Within r2SCAN, AlIn₅WO₁₂ (P1) is found to have an enthalpy of formation of -2.12 eV/atom. A sheet of AsPS3 (P21/c) (1 layer) was studied in PET-OMat-S+D3(BJ) (machine-learned potential), where its enthalpy of formation equals -0.14 eV/atom. HfPtGe2 (Pmn21) was studied in BLYP (remark: doubtful: it includes the strain energy of another functional's geometry), where its enthalpy of formation equals -0.34 eV/atom. Within PBEsol, MnCoB2 (Pmn21) is found to have an enthalpy of formation of -0.47 eV/atom. Within MACE-MPA-0 (machine-learned potential), Pb₂HfZrO₆ (P4/mmm) is found to have an enthalpy of formation of -2.62 eV/atom. CsRbCu2O4 (Amm2) was studied in PBEsol, where its enthalpy of formation equals -1.05 eV/atom. lanthanum hexaboride (LaB₆) (Pm-3m) was studied in r2SCAN, where its enthalpy of formation equals -0.63 eV/atom. Experiment gives LaB6 (Pm-3m) a formation enthalpy of -400.4 kJ/mol (298 K, solution calorimetry in Pt). HfWO₅ (Pmm2) was studied in PBEsol, where its enthalpy of formation equals -2.66 eV/atom.